Relaxed structures from a DFT study of Au on Mg's site in MgZn7Se8 (F-43m)

They can include metastable forms and reference structures, such as a clean host or a free molecule. Learned potentials proposed many of the starting structures, and made any amorphous part.

A periodic cell (AuMg3Se32Zn28, net moment 1 μB), relaxed in HSE06:
64
Lattice="0 11.4043 0 -11.4043 0 0 0 0 11.4043" pbc="T T T"
Zn -2.869 2.88 0.006
Mg -5.7 5.698 0
Zn -8.52 8.529 0.003
Zn -2.859 8.535 0.008
Au -0.047 11.355 0.006
Se -4.269 1.431 1.426
Se -9.942 1.467 1.382
Se -1.426 4.297 1.421
Se -9.965 7.128 1.426
Se -7.105 9.973 1.419
Se -7.16 4.237 1.452
Se -4.254 7.145 1.469
Se -1.495 9.902 1.5
Zn -5.699 2.845 2.846
Zn -0.031 2.833 2.815
Zn -8.554 5.696 2.847
Zn -8.571 11.373 2.809
Zn -2.849 5.704 2.866
Zn -5.697 8.55 2.865
Zn -0.006 8.535 2.852
Zn -2.864 11.388 2.852
Se -7.18 1.448 4.215
Se -9.951 4.218 4.217
Se -1.42 1.417 4.264
Se -4.274 4.268 4.274
Se -7.129 7.122 4.274
Se -1.452 7.15 4.267
Se -4.25 9.945 4.267
Se -9.979 9.98 4.262
Zn -11.395 0.003 5.702
Mg -5.701 0.017 5.698
Zn -8.556 2.841 5.695
Zn -2.834 2.85 5.696
Mg -11.382 5.698 5.698
Zn -5.693 5.703 5.698
Zn -8.545 8.563 5.694
Zn -2.836 8.562 5.721
Se -9.969 1.426 7.13
Se -7.123 4.274 7.107
Se -1.443 4.251 7.147
Se -4.265 7.13 7.124
Se -7.143 9.952 7.147
Se -1.404 9.993 7.148
Se -4.218 1.456 7.163
Se -9.94 7.179 7.158
Zn -5.685 2.861 8.536
Zn -8.535 5.716 8.533
Zn -2.833 5.709 8.546
Zn -5.683 8.563 8.546
Zn -8.535 0.001 8.554
Zn -2.812 0.015 8.595
Zn -11.387 2.863 8.552
Zn -11.38 8.582 8.591
Se -4.246 4.265 9.932
Se -7.131 7.153 9.932
Se -7.099 1.432 9.959
Se -1.443 1.534 9.974
Se -9.962 4.301 9.958
Se -1.413 7.138 9.978
Se -9.869 9.95 9.971
Se -4.257 9.984 9.979
Zn -8.528 2.871 11.347
Zn -5.689 0.004 11.403
Zn -11.392 5.709 11.402

A periodic cell (AuMg3Se32Zn28, charge -1), relaxed in HSE06:
64
Lattice="0 11.4043 0 -11.4043 0 0 0 0 11.4043" pbc="T T T"
Zn -8.576 2.83 0.015
Zn -2.855 8.551 0.012
Au -0.061 11.336 0.02
Se -4.277 1.424 1.416
Se -7.157 4.249 1.448
Se -1.432 4.269 1.419
Se -9.982 7.129 1.416
Se -7.136 9.974 1.419
Se -9.943 1.462 1.451
Se -4.265 7.14 1.455
Se -1.511 9.895 1.5
Zn -8.58 0.02 2.824
Zn -11.386 2.825 2.823
Zn -5.71 2.842 2.838
Zn -8.564 5.697 2.838
Zn -2.857 5.69 2.844
Zn -5.715 8.549 2.844
Zn -0.023 8.55 2.843
Zn -2.857 11.384 2.843
Se -7.159 1.454 4.242
Se -9.952 4.246 4.242
Se -1.431 1.425 4.264
Se -4.284 4.27 4.269
Se -7.136 7.122 4.269
Se -1.469 7.141 4.252
Se -4.264 9.937 4.252
Se -9.982 9.975 4.264
Mg -5.708 -0.001 5.695
Zn -8.565 2.841 5.695
Zn -2.853 2.844 5.695
Zn -5.711 5.695 5.696
Mg -0.002 5.696 5.695
Zn -2.856 8.55 5.703
Zn -8.563 8.553 5.694
Zn -0.01 11.397 5.696
Se -9.983 1.423 7.121
Se -4.257 1.456 7.145
Se -7.135 4.271 7.119
Se -1.463 4.251 7.142
Se -9.95 7.148 7.144
Se -4.283 7.123 7.121
Se -7.154 9.942 7.141
Se -1.432 9.974 7.125
Zn -2.853 5.699 8.549
Zn -5.707 8.552 8.549
Zn -2.84 0.02 8.565
Zn -5.711 2.843 8.55
Zn -0.025 2.834 8.558
Zn -8.564 5.694 8.55
Zn -11.387 8.566 8.563
Zn -8.57 11.382 8.556
Se -1.472 1.473 9.921
Se -4.256 4.248 9.936
Se -7.156 7.148 9.936
Se -9.929 9.931 9.918
Se -7.134 1.424 9.969
Se -9.982 4.271 9.969
Se -1.431 7.13 9.968
Se -4.276 9.975 9.968
Zn -2.84 2.831 11.375
Mg -5.708 5.696 11.392
Zn -0.009 5.697 11.397
Zn -8.573 8.564 11.375
Zn -5.708 11.397 11.397

A periodic cell (AuMg3Se32Zn28, net moment 1 μB), relaxed in HSE06 with forces of up to 0.14 eV/Å left:
64
Lattice="0 11.4043 0 -11.4043 0 0 0 0 11.4043" pbc="T T T"
Zn -2.892 2.879 0.011
Mg -5.711 5.693 0
Zn -8.527 8.512 0.009
Zn -2.865 8.541 0.018
Se -9.966 1.445 1.368
Se -4.284 1.423 1.423
Se -7.177 4.228 1.44
Se -1.442 4.29 1.419
Se -9.983 7.122 1.423
Se -7.118 9.965 1.418
Se -4.266 7.141 1.465
Se -1.48 9.926 1.465
Zn -5.721 2.833 2.838
Zn -0.046 2.819 2.805
Zn -8.573 5.684 2.838
Zn -0.03 8.539 2.834
Zn -8.59 11.361 2.803
Zn -2.866 11.375 2.833
Zn -2.865 5.7 2.869
Zn -5.708 8.543 2.868
Se -7.199 1.437 4.209
Se -9.968 4.207 4.211
Se -1.438 1.409 4.259
Se -4.293 4.258 4.269
Se -7.148 7.113 4.268
Se -1.463 7.15 4.261
Se -4.256 9.943 4.26
Se -9.997 9.968 4.258
Mg -5.708 0.013 5.688
Zn -8.578 2.827 5.694
Zn -2.848 2.844 5.692
Mg -11.394 5.696 5.688
Zn -5.714 5.692 5.695
Zn -8.562 8.558 5.691
Zn -2.847 8.56 5.722
Zn -0.009 11.398 5.698
Se -9.988 1.417 7.131
Se -7.142 4.262 7.107
Se -1.454 4.253 7.139
Se -4.281 7.124 7.118
Se -7.151 9.951 7.138
Se -4.233 1.45 7.159
Se -9.955 7.17 7.156
Se -1.415 9.989 7.153
Zn -5.697 2.855 8.538
Zn -0.001 2.863 8.547
Zn -8.548 5.709 8.537
Zn -2.846 5.709 8.542
Zn -5.696 8.56 8.542
Zn -8.545 11.4 8.547
Zn -2.824 0.017 8.599
Zn -11.388 8.578 8.596
Se -4.261 4.266 9.931
Se -7.137 7.143 9.931
Se -7.113 1.424 9.956
Se -1.459 1.537 9.977
Se -9.981 4.295 9.957
Se -1.428 7.135 9.977
Se -9.87 9.941 9.974
Se -4.27 9.979 9.978
Zn -8.55 2.857 11.344
Au -0.04 11.363 11.339
Zn -0.008 5.704 11.397
Zn -5.702 11.4 11.396

A periodic cell (AuMg3Se32Zn28, charge +3, net moment 2 μB), relaxed in HSE06:
64
Lattice="0 11.4043 0 -11.4043 0 0 0 0 11.4043" pbc="T T T"
Mg -5.69 5.711 0.015
Zn -2.897 2.88 0.06
Zn -8.521 8.505 0.06
Se -4.292 1.428 1.424
Se -1.422 4.285 1.422
Se -9.973 7.11 1.424
Se -7.115 9.978 1.423
Se -1.419 9.983 1.401
Se -9.929 1.47 1.479
Se -7.161 4.24 1.462
Se -4.211 7.19 1.456
Zn -2.865 0.058 2.853
Zn -5.708 2.855 2.862
Zn -0.056 2.875 2.875
Zn -8.547 5.694 2.862
Zn -2.855 5.708 2.856
Zn -11.344 8.538 2.852
Zn -5.692 8.545 2.856
Zn -8.525 11.344 2.876
Se -7.166 1.462 4.243
Se -9.939 4.234 4.242
Se -1.448 7.19 4.214
Se -4.211 9.953 4.215
Se -1.418 1.426 4.281
Se -4.267 4.282 4.275
Se -7.119 7.133 4.275
Se -9.975 9.983 4.281
Zn -8.56 2.842 5.714
Zn -2.853 2.851 5.698
Zn -5.707 5.694 5.698
Mg -0.017 5.712 5.693
Zn -8.551 8.547 5.698
Zn -2.855 8.546 5.691
Mg -5.689 11.383 5.694
Zn 0 11.4 5.7
Se -9.983 1.418 7.133
Se -7.125 4.276 7.123
Se -4.269 7.131 7.119
Se -1.419 9.981 7.12
Se -4.23 1.464 7.17
Se -1.45 4.232 7.168
Se -9.937 7.171 7.171
Se -7.17 9.95 7.168
Zn -8.542 0.031 8.54
Zn -5.712 2.848 8.546
Zn -11.371 2.858 8.54
Zn -8.553 5.688 8.546
Zn -2.863 5.687 8.534
Zn -5.714 8.537 8.533
Zn -0.061 8.518 8.526
Zn -2.884 11.34 8.525
Se -4.24 4.237 9.939
Se -7.164 7.16 9.939
Se -7.125 1.423 9.979
Se -1.482 1.455 9.962
Se -9.978 4.276 9.979
Se -1.421 7.11 9.97
Se -9.945 9.92 9.963
Se -4.291 9.98 9.97
Zn -2.876 8.525 11.321
Au -11.346 0.055 11.371
Zn -8.526 2.874 11.36
Zn -0.001 5.69 11.398
Zn -5.712 11.4 11.398

A periodic cell (AuMg3Se32Zn28, charge +2, net moment 3 μB), relaxed in HSE06:
64
Lattice="0 11.4043 0 -11.4043 0 0 0 0 11.4043" pbc="T T T"
Mg -5.689 5.712 0.01
Zn -2.884 2.874 0.057
Zn -8.527 8.517 0.056
Se -4.291 1.426 1.421
Se -1.423 4.282 1.423
Se -9.975 7.11 1.421
Se -4.215 7.187 1.45
Se -7.119 9.977 1.423
Se -1.425 9.976 1.413
Se -9.933 1.468 1.489
Se -7.16 4.241 1.456
Zn -2.863 0.063 2.857
Zn -5.702 2.86 2.86
Zn -0.052 2.881 2.885
Zn -8.541 5.699 2.86
Zn -2.854 5.707 2.854
Zn -11.338 8.538 2.857
Zn -5.694 8.547 2.855
Zn -8.52 11.349 2.884
Se -7.162 1.462 4.243
Se -9.939 4.239 4.243
Se -1.45 7.186 4.214
Se -4.215 9.951 4.214
Se -1.421 1.427 4.284
Se -4.271 4.282 4.273
Se -7.119 7.13 4.273
Se -9.974 9.98 4.283
Zn -8.552 2.849 5.716
Zn -2.856 2.856 5.701
Zn -5.702 5.699 5.701
Mg -0.015 5.712 5.693
Zn -8.545 8.545 5.701
Zn -2.856 8.545 5.692
Mg -5.689 11.386 5.693
Zn 0.001 11.401 5.702
Se -9.982 1.419 7.126
Se -7.125 4.276 7.126
Se -4.273 7.128 7.119
Se -1.424 9.977 7.115
Se -4.238 1.46 7.166
Se -1.452 4.233 7.164
Se -9.941 7.163 7.166
Se -7.168 9.948 7.164
Zn -8.54 0.033 8.537
Zn -11.368 2.861 8.537
Zn -2.861 5.691 8.537
Zn -5.71 8.54 8.537
Zn -0.059 8.517 8.524
Zn -2.884 11.342 8.523
Zn -5.713 2.847 8.551
Zn -8.554 5.688 8.551
Se -1.484 1.452 9.945
Se -4.239 4.233 9.941
Se -7.168 7.162 9.94
Se -9.949 9.918 9.945
Se -7.129 1.42 9.98
Se -9.981 4.272 9.98
Se -1.423 7.109 9.969
Se -4.292 9.978 9.969
Zn -2.869 8.532 11.325
Au -11.354 0.048 11.376
Zn -8.528 2.872 11.368
Zn 0 5.693 11.4
Zn -5.708 11.4 11.4

A periodic cell (AuMg3Se32Zn28, charge +3, net moment 2 μB), relaxed in DD-RSH-CAM:
64
Lattice="0 11.4043 0 -11.4043 0 0 0 0 11.4043" pbc="T T T"
Mg -5.688 5.714 0.014
Zn -2.898 2.882 0.064
Zn -8.518 8.504 0.064
Se -4.294 1.427 1.426
Se -1.424 4.29 1.423
Se -9.974 7.109 1.425
Se -7.11 9.976 1.423
Se -1.425 9.977 1.401
Se -9.928 1.47 1.476
Se -7.148 4.254 1.458
Se -4.22 7.181 1.452
Zn -2.869 0.057 2.855
Zn -5.708 2.855 2.866
Zn -0.061 2.878 2.875
Zn -8.548 5.696 2.865
Zn -2.852 5.71 2.858
Zn -11.345 8.534 2.853
Zn -5.691 8.546 2.859
Zn -8.521 11.339 2.876
Se -1.441 7.184 4.226
Se -4.218 9.958 4.225
Se -1.419 1.424 4.279
Se -7.159 1.451 4.252
Se -9.95 4.243 4.251
Se -4.262 4.284 4.276
Se -7.117 7.137 4.278
Se -9.977 9.981 4.279
Zn -8.562 2.84 5.714
Zn -2.849 2.848 5.697
Zn -5.706 5.694 5.698
Mg -0.017 5.714 5.693
Zn -2.851 8.55 5.692
Zn -8.554 8.551 5.697
Mg -5.687 11.382 5.694
Zn -0.003 11.397 5.697
Se -9.985 1.416 7.134
Se -7.126 4.276 7.125
Se -4.268 7.133 7.116
Se -1.418 9.982 7.119
Se -4.235 1.453 7.162
Se -1.441 4.241 7.158
Se -9.949 7.166 7.162
Se -7.161 9.959 7.157
Zn -8.54 0.033 8.539
Zn -5.708 2.846 8.54
Zn -11.369 2.86 8.54
Zn -8.555 5.693 8.541
Zn -2.861 5.688 8.53
Zn -5.714 8.539 8.529
Zn -0.066 8.518 8.526
Zn -2.885 11.334 8.525
Se -4.247 4.247 9.943
Se -7.155 7.154 9.944
Se -7.12 1.422 9.977
Se -1.482 1.452 9.965
Se -9.978 4.281 9.978
Se -1.423 7.107 9.968
Se -9.947 9.921 9.966
Se -4.296 9.977 9.969
Zn -2.882 8.52 11.317
Au -11.352 0.049 11.379
Zn -8.518 2.882 11.355
Zn -0.004 5.691 11.397
Zn -5.711 11.396 11.398

A periodic cell (AuMg3Se32Zn28, charge +2, net moment 3 μB), relaxed in DD-RSH-CAM:
64
Lattice="0 11.4043 0 -11.4043 0 0 0 0 11.4043" pbc="T T T"
Mg -5.688 5.714 0.01
Zn -2.888 2.876 0.063
Zn -8.525 8.513 0.062
Se -4.293 1.424 1.421
Se -1.423 4.283 1.423
Se -9.977 7.108 1.42
Se -4.221 7.181 1.443
Se -7.119 9.977 1.422
Se -1.425 9.976 1.407
Se -9.934 1.466 1.483
Se -7.149 4.253 1.451
Zn -2.864 0.064 2.856
Zn -5.7 2.86 2.86
Zn -0.055 2.884 2.885
Zn -8.541 5.703 2.861
Zn -2.853 5.709 2.854
Zn -11.337 8.536 2.855
Zn -5.693 8.548 2.855
Zn -8.517 11.345 2.885
Se -1.444 7.181 4.221
Se -4.221 9.957 4.22
Se -1.421 1.425 4.282
Se -7.153 1.454 4.252
Se -9.946 4.248 4.252
Se -4.267 4.28 4.273
Se -7.12 7.133 4.275
Se -9.976 9.98 4.281
Zn -8.554 2.847 5.718
Zn -2.853 2.854 5.7
Zn -5.7 5.7 5.7
Mg -0.017 5.715 5.692
Zn -8.547 8.548 5.699
Zn -2.854 8.547 5.692
Mg -5.687 11.382 5.692
Zn 0 11.399 5.699
Se -9.985 1.416 7.128
Se -7.126 4.276 7.126
Se -4.272 7.13 7.118
Se -1.421 9.977 7.114
Se -4.244 1.451 7.16
Se -1.444 4.242 7.155
Se -9.949 7.158 7.16
Se -7.161 9.956 7.155
Zn -8.539 0.034 8.537
Zn -11.367 2.862 8.536
Zn -2.86 5.692 8.534
Zn -5.71 8.541 8.534
Zn -0.064 8.517 8.524
Zn -2.884 11.335 8.523
Zn -5.713 2.845 8.551
Zn -8.555 5.688 8.551
Se -4.247 4.241 9.947
Se -7.16 7.155 9.947
Se -7.13 1.417 9.98
Se -1.481 1.447 9.953
Se -9.983 4.271 9.98
Se -1.422 7.104 9.969
Se -9.955 9.922 9.955
Se -4.297 9.978 9.969
Zn -2.873 8.528 11.318
Au -11.355 0.048 11.382
Zn -8.522 2.879 11.366
Zn -0.001 5.692 11.4
Zn -5.709 11.399 11.4

A periodic cell (AuMg3Se32Zn28, charge +1, net moment 2 μB), relaxed in DD-RSH-CAM:
64
Lattice="0 11.4043 0 -11.4043 0 0 0 0 11.4043" pbc="T T T"
Zn -2.841 2.846 0.041
Zn -8.555 8.56 0.041
Au -0.073 11.328 0.081
Se -4.268 1.416 1.423
Se -9.928 1.474 1.379
Se -7.152 4.25 1.444
Se -1.42 4.288 1.419
Se -9.984 7.133 1.423
Se -7.113 9.981 1.419
Se -4.273 7.128 1.46
Se -1.521 9.88 1.514
Zn -0.041 2.845 2.838
Zn -5.696 2.851 2.841
Zn -8.551 5.704 2.842
Zn -8.557 11.363 2.837
Zn -2.862 5.694 2.861
Zn -5.708 8.539 2.861
Zn -0.002 8.516 2.883
Zn -2.887 11.397 2.883
Se -7.165 1.448 4.221
Se -9.955 4.236 4.221
Se -1.424 1.415 4.265
Se -4.278 4.264 4.278
Se -7.137 7.122 4.279
Se -1.46 7.129 4.271
Se -4.273 9.94 4.272
Se -9.985 9.978 4.264
Zn -11.399 0.001 5.692
Mg -5.705 0.01 5.705
Zn -2.84 2.849 5.694
Zn -8.541 2.861 5.682
Mg -11.391 5.697 5.706
Zn -5.7 5.701 5.698
Zn -2.862 8.539 5.707
Zn -8.552 8.561 5.694
Se -9.964 1.436 7.096
Se -7.123 4.278 7.121
Se -4.279 7.121 7.135
Se -1.42 9.981 7.113
Se -4.22 1.447 7.165
Se -1.443 4.246 7.152
Se -9.954 7.182 7.165
Se -7.154 9.957 7.152
Zn -8.513 0.061 8.514
Zn -11.337 2.886 8.514
Zn -5.682 2.863 8.538
Zn -8.538 5.72 8.537
Zn -2.841 5.703 8.549
Zn -5.696 8.559 8.548
Zn -0.041 8.562 8.557
Zn -2.839 11.36 8.557
Se -1.382 1.469 9.934
Se -9.933 10.019 9.934
Se -7.096 1.438 9.962
Se -4.221 4.235 9.953
Se -9.962 4.306 9.961
Se -1.424 7.132 9.983
Se -7.165 7.18 9.953
Se -4.268 9.976 9.983
Zn -8.51 2.891 11.336
Zn -5.694 0.001 11.397
Zn -11.399 5.707 11.397
Mg -5.705 5.697 11.389
Zn -2.888 8.512 11.402

A periodic cell (AuMg3Se32Zn28, net moment 1 μB), relaxed in DD-RSH-CAM:
64
Lattice="0 11.4043 0 -11.4043 0 0 0 0 11.4043" pbc="T T T"
Zn -2.874 2.885 0.009
Mg -5.701 5.697 0
Zn -8.516 8.524 0.005
Zn -2.859 8.535 0.011
Au -0.044 11.359 -0.001
Se -4.27 1.43 1.427
Se -9.947 1.464 1.378
Se -7.156 4.241 1.444
Se -1.429 4.3 1.421
Se -9.966 7.127 1.427
Se -7.103 9.97 1.42
Se -4.263 7.137 1.462
Se -1.492 9.903 1.503
Zn -5.701 2.845 2.847
Zn -0.039 2.835 2.817
Zn -8.554 5.695 2.848
Zn -8.569 11.366 2.811
Zn -2.85 5.707 2.868
Zn -5.695 8.549 2.867
Zn -0.007 8.532 2.854
Zn -2.866 11.387 2.855
Se -7.177 1.439 4.219
Se -9.959 4.222 4.222
Se -1.422 1.415 4.266
Se -4.275 4.267 4.275
Se -7.13 7.121 4.274
Se -1.446 7.142 4.277
Se -9.981 9.978 4.264
Se -4.258 9.951 4.277
Zn -11.396 0.002 5.703
Mg -5.702 0.02 5.697
Zn -8.557 2.841 5.694
Zn -2.835 2.85 5.697
Mg -11.38 5.697 5.697
Zn -5.693 5.704 5.698
Zn -8.545 8.563 5.695
Zn -2.835 8.563 5.721
Se -9.969 1.425 7.13
Se -7.124 4.272 7.106
Se -1.437 4.259 7.139
Se -4.265 7.13 7.124
Se -7.135 9.959 7.138
Se -4.224 1.448 7.156
Se -9.948 7.172 7.151
Se -1.403 9.993 7.15
Zn -8.532 0.002 8.55
Zn -11.385 2.867 8.547
Zn -5.683 2.861 8.534
Zn -8.534 5.718 8.531
Zn -2.832 5.709 8.546
Zn -5.683 8.564 8.546
Zn -2.81 0.017 8.595
Zn -11.378 8.582 8.591
Se -4.254 4.273 9.938
Se -7.122 7.145 9.937
Se -7.096 1.431 9.957
Se -1.441 1.54 9.978
Se -9.963 4.305 9.956
Se -1.413 7.139 9.978
Se -9.864 9.951 9.974
Se -4.256 9.984 9.98
Zn -8.525 2.873 11.338
Zn -5.687 0.004 11.402
Zn -11.393 5.711 11.401

A periodic cell (AuMg3Se32Zn28, charge -1), relaxed in DD-RSH-CAM:
64
Lattice="0 11.4043 0 -11.4043 0 0 0 0 11.4043" pbc="T T T"
Zn -8.576 2.831 0.013
Zn -2.856 8.55 0.009
Au -0.061 11.336 0.017
Se -4.277 1.428 1.416
Se -9.947 1.459 1.448
Se -7.146 4.258 1.435
Se -1.438 4.271 1.421
Se -9.978 7.129 1.418
Se -4.273 7.132 1.443
Se -7.135 9.968 1.422
Se -1.51 9.898 1.497
Zn -8.579 0.019 2.824
Zn -11.387 2.827 2.824
Zn -5.713 2.842 2.839
Zn -8.564 5.692 2.839
Zn -2.858 5.695 2.846
Zn -5.71 8.548 2.846
Zn -0.024 8.548 2.845
Zn -2.859 11.384 2.845
Se -7.15 1.441 4.253
Se -1.434 1.428 4.266
Se -9.965 4.255 4.253
Se -4.282 4.268 4.269
Se -7.138 7.124 4.268
Se -1.459 7.133 4.264
Se -4.271 9.947 4.263
Se -9.979 9.972 4.266
Zn -8.564 2.841 5.692
Zn -2.854 2.845 5.701
Zn -5.712 5.694 5.695
Mg -0.004 5.699 5.695
Zn -2.857 8.548 5.702
Zn -8.562 8.552 5.701
Mg -5.705 11.403 5.695
Zn -0.01 11.397 5.696
Se -9.981 1.426 7.121
Se -4.266 1.442 7.137
Se -7.136 4.27 7.123
Se -1.452 4.263 7.133
Se -9.964 7.139 7.137
Se -4.284 7.121 7.12
Se -7.142 9.953 7.133
Se -1.434 9.972 7.124
Zn -5.705 2.845 8.549
Zn -8.562 5.7 8.549
Zn -2.854 5.697 8.548
Zn -5.709 8.551 8.548
Zn -2.84 0.019 8.564
Zn -0.026 2.836 8.556
Zn -11.388 8.565 8.563
Zn -8.568 11.382 8.554
Se -1.469 1.468 9.924
Se -4.265 4.26 9.947
Se -7.145 7.139 9.947
Se -9.933 9.934 9.919
Se -7.132 1.428 9.965
Se -9.981 4.272 9.964
Se -1.432 7.126 9.966
Se -4.279 9.975 9.966
Zn -2.841 2.832 11.372
Mg -5.706 5.697 11.389
Zn -0.009 5.697 11.397
Zn -8.571 8.563 11.373
Zn -5.709 11.397 11.396

A periodic cell (AuMg3Se32Zn28, net moment 1 μB), relaxed in DD-RSH-CAM:
64
Lattice="0 11.4043 0 -11.4043 0 0 0 0 11.4043" pbc="T T T"
Zn -2.9 2.887 0.016
Mg -5.711 5.693 -0.001
Zn -8.519 8.504 0.013
Zn -2.868 8.537 0.019
Se -9.962 1.45 1.369
Se -4.287 1.423 1.425
Se -7.171 4.234 1.434
Se -1.444 4.294 1.421
Se -9.983 7.119 1.425
Se -7.115 9.962 1.419
Se -4.274 7.132 1.461
Se -1.486 9.919 1.475
Zn -5.722 2.834 2.84
Zn -0.053 2.823 2.809
Zn -8.571 5.682 2.839
Zn -0.03 8.533 2.839
Zn -8.587 11.355 2.806
Zn -2.872 11.376 2.838
Zn -2.866 5.702 2.871
Zn -5.706 8.541 2.87
Se -7.195 1.43 4.215
Se -9.975 4.211 4.216
Se -1.44 1.408 4.261
Se -4.293 4.257 4.27
Se -7.148 7.112 4.268
Se -1.458 7.142 4.271
Se -4.264 9.948 4.27
Se -9.998 9.966 4.261
Mg -5.709 0.015 5.686
Zn -8.577 2.828 5.693
Zn -2.849 2.845 5.693
Mg -11.392 5.695 5.686
Zn -5.714 5.692 5.695
Zn -8.561 8.557 5.692
Zn -2.847 8.56 5.722
Zn -0.01 11.397 5.698
Se -9.988 1.417 7.13
Se -7.143 4.261 7.108
Se -1.448 4.262 7.13
Se -4.282 7.123 7.117
Se -9.962 7.162 7.149
Se -7.143 9.957 7.129
Se -4.24 1.443 7.152
Se -1.417 9.988 7.155
Zn -11.403 2.869 8.54
Zn -5.695 2.857 8.536
Zn -8.547 5.711 8.535
Zn -2.846 5.708 8.541
Zn -5.697 8.56 8.541
Zn -8.538 11.402 8.54
Zn -2.825 0.018 8.598
Zn -11.386 8.576 8.595
Se -4.269 4.274 9.936
Se -7.129 7.135 9.936
Se -7.109 1.424 9.954
Se -1.467 1.553 9.973
Se -9.981 4.299 9.955
Se -1.43 7.136 9.976
Se -9.854 9.933 9.969
Se -4.27 9.977 9.976
Zn -8.544 2.863 11.336
Au -0.037 11.367 11.334
Zn -0.009 5.706 11.396
Zn -5.701 11.399 11.395

A periodic cell (AuMg3Se32Zn28, charge -1), relaxed in HSE06:
64
Lattice="0 11.4043 0 -11.4043 0 0 0 0 11.4043" pbc="T T T"
Zn -8.58 2.826 0.02
Zn -2.842 8.563 0.02
Se -4.281 1.423 1.421
Se -1.434 4.268 1.423
Se -9.984 7.128 1.42
Se -7.14 9.973 1.421
Se -9.948 1.46 1.455
Se -7.16 4.249 1.453
Se -4.26 7.148 1.456
Se -1.484 9.924 1.475
Zn -8.583 0.018 2.826
Zn -11.39 2.824 2.826
Zn -5.713 2.84 2.843
Zn -8.568 5.695 2.843
Zn -2.856 5.695 2.844
Zn -5.712 8.552 2.844
Zn -0.029 8.563 2.832
Zn -2.845 11.38 2.833
Se -7.165 1.453 4.247
Se -9.955 4.241 4.244
Se -1.468 7.149 4.248
Se -4.258 9.94 4.246
Se -1.433 1.424 4.268
Se -4.282 4.269 4.269
Se -7.134 7.122 4.267
Se -9.983 9.974 4.267
Zn -8.569 2.839 5.7
Zn -2.855 2.841 5.698
Zn -5.71 5.693 5.696
Mg -0.009 5.695 5.691
Zn -8.564 8.549 5.693
Zn -2.856 8.553 5.701
Mg -5.706 11.403 5.691
Zn -0.009 11.396 5.698
Se -9.986 1.42 7.127
Se -4.261 1.454 7.149
Se -7.135 4.268 7.122
Se -1.466 4.251 7.145
Se -9.951 7.138 7.141
Se -4.281 7.122 7.121
Se -7.149 9.939 7.137
Se -1.432 9.973 7.13
Zn -2.842 0.018 8.567
Zn -5.713 2.84 8.556
Zn -0.029 2.831 8.563
Zn -8.565 5.689 8.553
Zn -2.856 5.696 8.555
Zn -5.705 8.549 8.552
Zn -11.391 8.553 8.556
Zn -8.564 11.381 8.552
Se -1.477 1.472 9.926
Se -4.259 4.244 9.942
Se -7.154 7.139 9.939
Se -9.911 9.906 9.901
Se -7.139 1.42 9.974
Se -9.985 4.267 9.974
Se -1.431 7.128 9.972
Se -4.278 9.974 9.972
Zn -2.843 2.829 11.381
Mg -5.706 5.695 11.403
Zn -0.009 5.695 11.4
Zn -8.567 8.552 11.382
Au 0.001 11.342 11.359
Zn -5.71 11.396 11.4

A periodic cell (AuMg3Se32Zn28, charge -1), relaxed in DD-RSH-CAM:
64
Lattice="0 11.4043 0 -11.4043 0 0 0 0 11.4043" pbc="T T T"
Zn -8.576 2.829 0.019
Zn -2.845 8.56 0.019
Se -4.284 1.421 1.419
Se -1.431 4.268 1.421
Se -9.984 7.125 1.417
Se -7.141 9.974 1.42
Se -9.941 1.467 1.463
Se -7.155 4.256 1.45
Se -4.267 7.143 1.456
Se -1.49 9.919 1.484
Zn -8.579 0.017 2.829
Zn -11.391 2.828 2.83
Zn -5.713 2.84 2.842
Zn -8.569 5.695 2.843
Zn -2.856 5.691 2.844
Zn -5.716 8.552 2.844
Zn -0.024 8.559 2.836
Zn -2.848 11.385 2.837
Se -9.956 4.244 4.249
Se -4.263 9.941 4.249
Se -1.428 1.422 4.269
Se -7.161 1.452 4.254
Se -4.286 4.27 4.27
Se -7.134 7.118 4.269
Se -1.467 7.143 4.253
Se -9.985 9.979 4.268
Mg -5.704 0 5.688
Zn -8.57 2.839 5.702
Zn -2.856 2.841 5.695
Zn -5.71 5.694 5.697
Mg -0.006 5.694 5.688
Zn -8.564 8.549 5.69
Zn -2.856 8.553 5.702
Zn -0.01 11.395 5.7
Se -9.988 1.417 7.125
Se -4.269 1.454 7.144
Se -7.134 4.269 7.119
Se -1.462 4.257 7.138
Se -9.952 7.131 7.134
Se -4.281 7.121 7.122
Se -7.144 9.944 7.129
Se -1.432 9.972 7.133
Zn -8.56 11.384 8.549
Zn -2.845 0.018 8.564
Zn -5.717 2.84 8.556
Zn -0.025 2.836 8.559
Zn -8.565 5.685 8.553
Zn -2.856 5.697 8.556
Zn -11.39 8.549 8.553
Zn -5.706 8.55 8.552
Se -1.485 1.483 9.919
Se -4.265 4.247 9.944
Se -7.149 7.131 9.943
Se -9.901 9.899 9.893
Se -7.138 1.418 9.976
Se -9.987 4.269 9.979
Se -1.431 7.129 9.971
Se -4.278 9.975 9.973
Zn -2.848 2.833 11.385
Mg -5.704 5.694 11.402
Zn -0.01 5.696 11.4
Zn -8.563 8.549 11.384
Au -11.402 11.345 11.357
Zn -5.711 11.395 11.399
